Computed values

## In5NP3As [R3m], (11-20) surface, 8.1 Å film
DFT-r2SCAN results
γ_surf: 0.53 J m⁻²

## RbScCr2O8 [C2/m], neutral Sc-on-Cr antisite, 36-atom cell, from the pure elements
DFT-PBEsol results
formation energy: 1.42 eV

## monoclinic Ba4SbBr5 [C2/m], bromine-site selenium (Se_Br) (3-fold site), 1 in 15
r²SCAN+D4 results
theoretical largest eigenvalue gap in the neighborhood of the Fermi level: 1.313 eV
theoretical E_gap (HOMO-LUMO): 0.613 eV

## hexagonal NiMoP [P-62m]
DFT-r2SCAN results
heat of formation: -0.58 eV/atom

## orthorhombic Au2SrSiSe4 (1 0 0) [I222], 6.6 Å film
SCAN+rVV10 results
electron affinity: 3.20 eV

## tetragonal Ru8Ti11MgZr4 [I4mm]
DFT-PBEsol results
density of states within about 0.4 eV of the Fermi energy: 0.731 states/eV per atom

## rhombohedral NbHf6C7 [R-3m], neutral interstitial nitrogen (N_i), 42-atom cell, from the pure elements
DFT-PBEsol results
formation energy: 2.94 eV

## Ti4Co3Pd [R-3m], (11-20) surface, 6.3 Å film
EAM (force field) results
γ_surf: 1.58 J m⁻²

## orthorhombic MnCuSrSe3 [Cmcm], neutral native selenium interstitial (Se_i), 36-atom cell
r²SCAN+rVV10 results
density of states within about 0.4 eV of the Fermi energy: 0.383 states/eV per atom
spin polarisation in the vicinity of the Fermi level: 69.65 %
total magnetic moment per cell: 24.02 μ_B
largest single-site spin moment (m_max): 4.280 μ_B

## orthorhombic GaBN2 [Amm2]
vdW-DF3-opt2 results
harmonic average of the effective mass of holes over crystal directions: 1.743 mₑ
highest zone-center phonon frequency of the computed cell: 1364 cm^-1

## tetragonal zircon VBiO4, bismuth-site arsenic (As_Bi), 1 in 6
DFT-PBEsol results
lattice constant a: 7.313 Å
unit cell dimension c: 6.383 Å
average of the 8 shortest interatomic distances from the doping site: 2.465 Å
relative variation of the volume per atom: -0.130 %

## trigonal Al2GaAsSb2 [P3m1], aluminum-site tin (Sn_Al) (site 1 of 4), 1 in 16
DFT-r2SCAN results
ΔE_sub: 1.22 eV

## Cu2HgSnTe4 [I-42m], Pt substituting for Hg, 1 in 4
DFT-HSE06 results
theoretical E_gap (HOMO-LUMO): 0.000 eV

## monoclinic Zn5SeTe4 (0 1 0) [Cm], 6.4 Å film
DFT-r2SCAN results
electron affinity: 3.55 eV

## TiAuAl, (11-20) film, about 9 Å thick, with Ga for the outermost Al
DFT-HSE06 results
theoretical band gap: 0.00 eV

## trigonal BiMnCsCl6 (11-20) [P312], 10.2 Å film
DFT-PBEsol results
theoretical band gap: 1.80 eV

## Ir4Rh [R-3m], (10-11) surface, 4.7 Å film
PET-OMat-S (machine-learned potential) results
γ_surf: 2.60 J m⁻²

## monoclinic MnCuSrTe3 [P21/m]
DFT (LDA) results
density of states within about 0.4 eV of the Fermi energy: 0.456 states/eV per atom
spin polarisation in the vicinity of the Fermi level: 62.66 %
largest single-site spin moment (m_max): 3.781 μ_B

## tetragonal Zn2Rh3Mo (1 1 0) [P4/mmm], 8.0 Å film
DFT-r2SCAN results
density of states within about 0.2 eV of the Fermi energy: 0.574 states/eV per atom

## Pt2Ni3Al5 [P4/mmm]
DFT-r2SCAN results
heat of formation: -0.80 eV/atom

## AlB2-type Zn2Sc (11-20), 6.4 Å film
DFT (LDA) results
density of states within about 0.2 eV of the Fermi energy: 1.276 states/eV per atom

## vacancy-ordered double perovskite TiK2Cl6, neutral chlorine vacancy defect (Vac_Cl), 36-atom cell, from the pure elements
DFT-r2SCAN results
formation energy: 2.23 eV

## orthorhombic Bi3Au8In4Sb [Fmm2]
DFT-r2SCAN results
heat of formation: -0.14 eV/atom

## orthorhombic HgCdSSe (1 0 0) [Pmn21], 10.6 Å film
HISS results
remark: doubtful: it includes the strain energy of another functional's geometry
γ_surf: 0.26 J m⁻²